Simulation summary

r2SCAN+D3(BJ) gives ordered GaSe0.75S0.25 (Cm) a ΔHf of -0.71 eV/atom.
EAM (force field) gives WMo10 (1 0 0) (C2/m) (14.3 Å thin film) a γ_surf of 2.34 J m-2.
PBEsol+DMFT gives the neutral point defect V_O (3-fold site) in MnHfAs2O8 (I-4m2) (calculated in a cell of 36 atoms) (remark: not the ground state) a maximum dynamically screened moment of a d shell in the paramagnetic state of 4.863 Bohr magnetons and a largest instantaneous d-shell moment m_inst of 4.877 Bohr magnetons.
GGA-PBEsol predicts that the (10-11) surface of Fe2Co3 (R-3m) (8.5 Å film) (remark: not the ground state) has an avg. NN distance rNN of 2.397 Å, a slab thickness d between the centres of the outermost atoms of 7.884 Å and a shortest nearest-neighbor distance of 2.354 Å.